Calculated properties

Si, Sc(i) defect, ground-state structure at each charge state q / r²SCAN (remark: the spin is unsure) / diagonal component of the isotropic elastic dipole tensor, P11 = P22 = P33 (charge state 0, positive for lattice expansion) 6.8 eV
B2 AlRu (Pm-3m, no. 221), Au(Ru) defect / RPBE (remark: not checked against measurements) / principal value of the isotropic elastic dipole tensor, P (positive = expansive) 4.4 eV